Computed values

Task: estimate the transition-state theory on optB88-vdW//r2SCAN+rVV10 result for the reaction O-H* + MoCl5 → O-MoCl4* + HCl at a full inhibitor layer of (dimethylamino)dimethyl(3,3,3-trifluoropropyl)silane (bound by SiMe2(C2H4CF3)(NMe2) + H* → SiC5H10F3* + C2H7N; 2.1 per nm²) on amorphous SiO2 with 4.1 OH per nm² (1.45 nm² cell, gas at 10 Pa) (remark: not checked against measurements; an unconfirmed saddle; one patch of a glass that a learned potential made; the slab has a lower form; with estimated vibrations).
Answer: log10 of the net rate per site in s⁻¹ at 250 °C, ignoring competing reactions -4.4, log10 of the net rate per site in s⁻¹ at 400 °C, ignoring competing reactions -3.6 and log10 of the net rate per site in s⁻¹ at 550 °C, ignoring competing reactions -3.0

Q: What does transition-state theory on r2SCAN+rVV10 give for the reaction O-H* + SiCl4 → O-SiCl3* + HCl on amorphous HfO2 with 6.7 OH per nm² (1.19 nm² cell, gas at 10 Pa) (remark: this method missed its lab check on sticking probabilities; a lower path may exist; an adduct forms first, over the path's highest saddle; one patch of a glass that a learned potential made; the saddle may be that of another motion)?
A: The log10 of the net rate per site in s⁻¹ at 150 °C, ignoring competing reactions is 1.2, the log10 of the net rate per site in s⁻¹ at 250 °C, ignoring competing reactions is 1.1, the log10 of the net rate per site in s⁻¹ at 350 °C, ignoring competing reactions is 1.0 and the log10 of the net rate per site in s⁻¹ at 450 °C, ignoring competing reactions is 1.0.

Task: estimate the transition-state theory on rev-vdW-DF2//r2SCAN+rVV10 result for the reaction W(CO)6 → W(CO)5* + CO* at a full inhibitor layer of aniline (bound by aniline → C6H6N* + ½ H2; 4.5 per nm²) on clean (100) surface of TiN (1.78 nm² surface unit cell, gas-phase pressure of 10 Pa) (remark: not checked against measurements; an unconfirmed saddle; its electronic state is in doubt; the product can fall back, so it assumes a further step that takes 1 s; with estimated vibrations).
Answer: log10 of the net rate per site in s⁻¹ at 150 °C, ignoring competing reactions -28.9, log10 of the net rate per site in s⁻¹ at 250 °C, ignoring competing reactions -26.2 and log10 of the net rate per site in s⁻¹ at 350 °C, ignoring competing reactions -24.3

Task: estimate the transition-state theory on r2SCAN+rVV10 result for the reaction [C4H9S]* + Cu(hfac)2 → hfac* + [C4H9S]Cu(hfac) (Cu(hfac)2 = bis(hexafluoroacetylacetonato)copper) at a full inhibitor layer of butanethiol (bound by BuSH → C4H9S* + ½ H2; 6.1 per nm²), less one molecule per cell, on bare Cu(111) (1.48 nm² cell, gas at 10 Pa) (remark: not checked against measurements; a surface atom is drawn up, over an unknown barrier; from a constrained structure, not a true saddle; the adsorbed precursor is ionized, so this holds only at about one per cell; the separated products may be too high; with estimated vibrations).
Answer: log10 of the net rate per site in s⁻¹ at 150 °C, ignoring competing reactions -16.9, log10 of the net rate per site in s⁻¹ at 250 °C, ignoring competing reactions -13.9 and log10 of the net rate per site in s⁻¹ at 350 °C, ignoring competing reactions -11.8

Q: What does transition-state theory on optB88-vdW//r2SCAN+rVV10 give for the reaction C6H18NSi2* + H2 → SiMe3(NHSiMe3) + H* at a full inhibitor layer of hexamethyldisilazane (bound by SiMe3(NHSiMe3) → Si2C6H18N* + ½ H2; 1.9 per nm²) on pristine Ru(0001) (1.57 nm² surface unit cell, gas-phase pressure of 10 Pa) (remark: r2SCAN+rVV10 missed its lab check on layers' densities and losses; a barrierless path may exist; a higher saddle may lie on the way; the loss may only thin the layer)?
A: The log10 of the net rate per site in s⁻¹ at 150 °C, ignoring competing reactions is -1.4, the log10 of the net rate per site in s⁻¹ at 250 °C, ignoring competing reactions is 0.3, the log10 of the net rate per site in s⁻¹ at 350 °C, ignoring competing reactions is 0.8 and the log10 of the net rate per site in s⁻¹ at 450 °C, ignoring competing reactions is 1.2.

Task: estimate the transition-state theory on optB88-vdW//r2SCAN+rVV10 result for the reaction Ru(tmm)(CO)3 → C7H5O3Ru* + H* (by C-H scission; Ru(tmm)(CO)3 = tricarbonyl(trimethylenemethane)ruthenium) at a full inhibitor layer of pyridine (bound by pyridine → C5H4N* + ½ H2; 4.7 per nm²), less one molecule per cell, on pristine W(110) (1.48 nm² surface unit cell, gas-phase pressure of 10 Pa) (remark: not checked against measurements; assumes that the H is carried off; the inhibitors move aside, over an unknown barrier; the top may be a constrained point on the way into the layer; with estimated vibrations).
Answer: log10 of the net rate per site in s⁻¹ at 150 °C, ignoring competing reactions -1.0, log10 of the net rate per site in s⁻¹ at 250 °C, ignoring competing reactions -1.4 and log10 of the net rate per site in s⁻¹ at 350 °C, ignoring competing reactions -1.7

Task: estimate the transition-state theory on HSE06-D3(BJ)//r2SCAN+rVV10 result for the reaction MoOF3* + H2 → MoHF3(OH)* on O-MoOF3*-bearing amorphous MoO3 surface (4.1 OH per nm², representing native MoOx) formed by O-H* + MoOF4 → O-MoOF3* + HF (1.46 nm² surface unit cell, gas-phase pressure of 10 Pa) (remark: not checked against measurements; from a constrained structure, not a true saddle; one patch of a glass that a learned potential made; the precursor's own reaction is doubtful; the product can fall back, so it assumes a further step that takes 1 s; with estimated vibrations).
Answer: log10 of the net rate per site in s⁻¹ at 150 °C, ignoring competing reactions -23.3, log10 of the net rate per site in s⁻¹ at 250 °C, ignoring competing reactions -20.7, log10 of the net rate per site in s⁻¹ at 350 °C, ignoring competing reactions -19.0 and log10 of the net rate per site in s⁻¹ at 450 °C, ignoring competing reactions -17.8

Q: What does transition-state theory on rev-vdW-DF2//r2SCAN+rVV10 give for the reaction MoO2Cl2 → MoO2Cl* + Cl* at a full inhibitor layer of iodoethane (bound by EtI → C2H5* + I*; 2.6 per nm²), less one molecule per cell, on bare Mo(110) (1.54 nm² cell, gas at 10 Pa) (remark: not checked against measurements; an upper limit; its electronic state is in doubt; the inhibitors move aside, over an unknown barrier; with estimated vibrations)?
A: The log10 of the net rate per site in s⁻¹ at 250 °C, ignoring competing reactions is 4.2, the log10 of the net rate per site in s⁻¹ at 400 °C, ignoring competing reactions is 4.2 and the log10 of the net rate per site in s⁻¹ at 550 °C, ignoring competing reactions is 4.1.